Calculations on CdHg3STe3 in Amm2 with GGA-PBEsol yield an incompressibility of 45 GPa.